With HSE12s, we obtain for a (010)-oriented surface of ScAlO3 (P21/m) (thickness t = 9.7 Å) an electron affinity of 1.4 eV.
With vdW-DF, we obtain for a neutral S monovacancy (next to 1 Sn and 2 Ta) in TaSn2S4Se2 (C2/m) (supercell size: 27 atoms) a density of states within about 0.4 eV of the Fermi level of 0.273 states/eV per atom.
With r2SCAN, we obtain for Mo on the Ti site in TiRh3 (Pm-3m) (1 out of 8) a density of states within about 0.4 eV of the Fermi level of 0.758 states/eV per atom.
Calculations on TiRuCoGe (F-43m) with PET-OMat-S (machine-learned potential) yield a lowest optical phonon at the zone centre (negative if imaginary) of 192.0 cm⁻¹.
Calculations on a (101)-oriented surface of Y2NiAl4Si2 (I4/mmm) (thickness t = 8.0 Å) with vdW-DF2 yield a work function of 4.2 eV.
With r2SCAN, we obtain for Al on the Si site in Pt3Si (C2/m) (1 out of 8) a density of states within about 0.4 eV of the Fermi level of 0.349 states/eV per atom.
Calculations on VWIr2 (Imma) with PBEsol yield an energy of formation of -0.3 eV per atom.
Calculations on a sheet of Hf2TiSnS8 (C2/m) (1 layer) with r2SCAN yield a calculated smallest direct gap of 0.977 eV.
With PET-OMat-S (machine-learned potential), we obtain for Ir4Ni4Pd (I4/mmm) an elastic Debye temperature of 375.7 K.
Calculations on ordered In0.5Ga0.5NbO4 (P2) with PBEsol yield a transverse speed of sound in a polycrystal of 3.348 km/s and an elastic Debye temperature of 498.2 K.
Calculations on SrRh2SiGe (Cmme) with HSE12s yield a density of states within about 0.4 eV of the Fermi level of 0.376 states/eV per atom.
Calculations on a (10-10)-oriented surface of Rb2LiCrI6 (P-3m1) (thickness t = 20.5 Å) with r2SCAN+rVV10 yield a calculated band gap of 1.4 eV.
With r2SCAN, we obtain for a (11-20)-oriented surface of SrZn2 (P63/mmc) (thickness t = 8.7 Å) a density of states within about 0.2 eV of the Fermi level of 0.580 states/eV per atom.
With r2SCAN, we obtain for As substituting for Si in Ti4AuSiN2 (P-6m2) (1 in 4) a density of states within about 0.4 eV of the Fermi level of 0.520 states/eV per atom.
Calculations on K on the Sr site (site 1 of 2) in Sr2CuO2ClBr (I4mm) (1 out of 10) with r2SCAN yield a lattice constant a of 3.945 Å, a lattice constant c of 16.98 Å, a mean distance from the doped site to its 4 nearest neighbours of 2.839 Å and a change in volume per atom of -0.144 %.
With PBEsol, we obtain for Ta2NbSi2 (P4/mbm) a bulk modulus of 217 GPa.
Calculations on P on the O site (next to 4 Zn) in ordered Mg0.125Zn0.875O (I-42m) (1 out of 16) with HSE06 (remark: doubtful) yield a calculated widest gap near the Fermi level of 0.488 eV, a net spin moment of the cell of 1 μB and a largest spin moment on one atom of 0.301 μB.
Calculations on a neutral Pt-on-Hf antisite in MgHfPtPd (F-43m) (32-atom cell, from the pure elements) with SevenNet-0 (machine-learned potential) yield a defect formation energy of 0.8 eV.
With PBEsol, we obtain for Sc on the Sn site in LiNbO3-type ZnSnO3 (1 out of 8) a substitution energy of -2.9 eV.
Calculations on a Sb substitutional in body-centered cubic Au (1 out of 32) with BLYP yield a density of states within about 0.4 eV of the Fermi level of 0.293 states/eV per atom.
Calculations on a (100)-oriented surface of TiAl2 (Pmmn) (thickness t = 7.7 Å) with r2SCAN+rVV10 yield a calculated band gap of 0.0 eV.
With HSE06, we obtain for a (110)-oriented surface of Mg4ZrAg5 (P4/mmm) (thickness t = 4.5 Å) a calculated band gap of 0.0 eV.
With HSE06, we obtain for a neutral Hf monovacancy in Mg2HfGa5 (P-1) (vs. pure elements, 32 atoms/cell) (remark: doubtful: it includes the strain energy of another functional's geometry) a defect formation energy of 1.7 eV.
Calculations on a (10-10)-oriented surface of TaMo5 (P-3m1) (thickness t = 15.5 Å) with LDA (remark: doubtful: it includes the strain energy of another functional's geometry) yield a surface energy of 3.4 J/m².
Calculations on a neutral Sn monovacancy (next to 3 Cu) in Sr3CuSn3 (P-1) (vs. pure elements, 28 atoms/cell) with r2SCAN yield a defect formation energy of 1.6 eV.
With MS-B86bl, we obtain for ordered CoZnSn0.5Si0.25Ge0.25 (Imm2) (remark: doubtful: it includes the strain energy of another functional's geometry) an energy of mixing from Co2Zn2SnSi and Co2Zn2SnGe in the Amm2 structure of 0.832 meV/atom.
With LDA, we obtain for LaIr2CoAl4 (R-3m) a density of states within about 0.4 eV of the Fermi level of 0.441 states/eV per atom.
Calculations on a neutral As antisite on the P site (site 3 of 6) in In4Al3P6As (P1) (vs. pure elements, 28 atoms/cell) with SCAN (remark: doubtful: it includes the strain energy of another functional's geometry) yield a defect formation energy of 0.2 eV.
Calculations on a neutral Ti monovacancy in Hf2TiTe6 (P-3m1) (supercell size: 36 atoms) with r2SCAN+D3(BJ) (remark: doubtful: the average over energy may be far from the value at the Fermi level itself, and can even change the other way) yield a density of states within about 0.4 eV of the Fermi level of 0.297 states/eV per atom.
Calculations on the (11-20) surface of NiCu2Al (R3m) (5.2 Å film) with LDA yield a density of states within about 0.2 eV of the Fermi level of 0.552 states/eV per atom.
With LDA, we obtain for a (100)-oriented surface of CuClI (P-1) (thickness t = 12.0 Å) a work function of 6.3 eV.
With r2SCAN+SOC, we obtain for a neutral La monovacancy (site 2 of 5) in La14AlSn (P4/mmm) (supercell size: 32 atoms) a density of states within about 0.4 eV of the Fermi level of 1.340 states/eV per atom.